First-principles data

Crystal & System & Theory & Remark & Dissociation energy at 0 K [eV] \\
\hline
Pt(OH)–acac bond cleavage in gaseous Pt(OH)(acac), releasing acac & acac: acetylacetonato & r²SCAN-D4//ωB97X-D3(BJ) & not checked against measurements & 3.58 \\
gas-phase dissociation Sn(MeCp)2 → Sn(MeCp) + MeCp & - & ωB97M-V//ωB97X-D3(BJ) & not checked against measurements & 2.67 \\